Computed values

| Crystal | System | Functional | Remark | Result |
|---|---|---|---|---|
| the gas-phase reaction MoO2(NEtMe)2 → MoO2(NEtMe) + NEtMe | - | r2SCAN-D4//PBE0-D3(BJ) | not checked against measurements | BDE_298 314.1 kJ mol⁻¹ |
| the gas-phase reaction In(iPr-fmd)3 → In(iPr-fmd)2 + iPr-fmd | iPr-fmd: N,N'-diisopropylformamidinato | PBE0-D3(BJ) | not checked against measurements | BDE_298 331.7 kJ mol⁻¹; reaction entropy at 298 K and 1 bar 254 J/(mol K) |
| the gas-phase reaction GaMe(OMe)2 → Ga(OMe)2 + Me | - | PBE0-D3(BJ) | not checked against measurements | BDE_298 309.1 kJ mol⁻¹; reaction entropy at 298 K and 1 bar 155 J/(mol K) |
| gas-phase reaction BiMe2(SiH3) → BiMe2 + SiH3 | - | PBE0-D3(BJ) | not checked against measurements | BDE_298 218.0 kJ mol⁻¹; reaction entropy at 298 K and 1 bar 152 J/(mol K) |
| gas-phase reaction PMeCl2 → PCl2 + Me | - | r2SCAN-D4//PBE0-D3(BJ) | - | BDE_298 268.0 kJ mol⁻¹ |
| gas-phase reaction Mo(NH2)5 → Mo(NH2)4 + NH2 | - | r2SCAN-D4//PBE0-D3(BJ) | not checked against measurements | BDE_298 279.9 kJ mol⁻¹ |
| gas-phase reaction HfBr3 → HfBr2 + Br | - | ωB97M-V//PBE0-D3(BJ) | not checked against measurements; spin-contaminated | BDE_298 412.7 kJ mol⁻¹; reaction free energy at 298 K and 1 bar 376 kJ mol⁻¹; reaction free energy at 500 K and 1 bar 351 kJ mol⁻¹; reaction free energy at 700 K and 1 bar 325 kJ mol⁻¹ |
| gas-phase reaction SbCl2(SH) → SbCl2 + SH | - | ωB97M-V//PBE0-D3(BJ) | not checked against measurements | BDE_298 251.3 kJ mol⁻¹; reaction free energy at 298 K and 1 bar 208 kJ mol⁻¹; reaction free energy at 500 K and 1 bar 178 kJ mol⁻¹; reaction free energy at 700 K and 1 bar 148 kJ mol⁻¹ |
| gas-phase reaction InH2Cl → InH2 + Cl | - | CCSD(T)//PBE0-D3(BJ) | not checked against measurements | BDE_298 406.1 kJ mol⁻¹ |
| gas-phase reaction SbH2 → SbH + H | - | r2SCAN-D4//PBE0-D3(BJ) | - | BDE_298 257.3 kJ mol⁻¹ |
| the gas-phase reaction Fe(CO)4(thf) → Fe(CO)3(thf) + CO | thf: tetrahydrofuran | ωB97M(2)//PBE0-D3(BJ) | this method missed its lab check; far from the other functionals; a ground state's spin is unsure | BDE_298 202.1 kJ mol⁻¹ |
| gas-phase reaction SiCl2(NMe3) → SiCl2 + NMe3 | - | CCSD(T)//PBE0-D3(BJ) | not checked against measurements | BDE_298 116.5 kJ mol⁻¹ |
| gas-phase reaction Hf(SiH3)Cl3 → HfCl3 + SiH3 | - | ωB97M-V//PBE0-D3(BJ) | not checked against measurements | BDE_298 256.6 kJ mol⁻¹; reaction free energy at 298 K and 1 bar 211 kJ mol⁻¹; reaction free energy at 500 K and 1 bar 178 kJ mol⁻¹; reaction free energy at 700 K and 1 bar 147 kJ mol⁻¹ |
| gas-phase reaction IrCp(C4H6) → Ir(C4H6) + Cp | C4H6: butadiene | r2SCAN-D4//PBE0-D3(BJ) | not checked against measurements | BDE_298 497.9 kJ mol⁻¹ |
| the gas-phase reaction ScCl2(OEt) → ScCl2 + OEt | - | PBE0-D3(BJ) | not checked against measurements | BDE_298 468.1 kJ mol⁻¹; reaction entropy at 298 K and 1 bar 164 J/(mol K) |
| gas-phase reaction SnMe3(OCH2CF3) → SnMe3 + OCH2CF3 | - | r2SCAN-D4//PBE0-D3(BJ) | not checked against measurements | BDE_298 342.1 kJ mol⁻¹ |